DFT results

Fm-3m KI(110) on Ia-3 Sc2O3(110) | r²SCAN+rVV10 with HSE06 band edges | VBO (KI relative to Sc2O3) 0.576 eV | CBO (KI relative to Sc2O3) -0.398 eV
Zr5N2 in C2/c | r2SCAN | incompressibility 153 GPa